Rb2In2O3 [R32, #155] by r2SCAN+rVV10 => calculated density 5.29 g/cm³, cohesive energy 3.77 eV per atom
GeAs3 [R-3m, #166] by DFT (r2SCAN) => calculated density 5.62 g/cm³, energy relative to the most stable decomposition products 91 meV/atom, cohesive energy 3.07 eV per atom, DOS(E_F) 0.23 per eV per atom
TiSnO3 [R3m, #160] by DFT (r2SCAN) => calculated density 5.64 g/cm³, energy relative to the most stable decomposition products 113 meV/atom, cohesive energy 5.74 eV per atom
ScMo2S4Cl3 [P312] by r2SCAN+rVV10 => calculated density 3.57 g/cm³, energy relative to the most stable decomposition products 14 meV/atom, cohesive energy 4.83 eV per atom